| Crystal | Space group | Case | Method | Result | measured |
|---|---|---|---|---|---|
| Co | Fm-3m | (001) surface, 13.8 Å film | RPBE | net spin moment 1.69 μ_B/atom | - |
| ilmenite-type LiNbO3 | R-3 | - | PET-OMAD-S (machine-learned potential) | compression modulus 84 GPa | LiNbO3 (R3c): bulk modulus 112 GPa |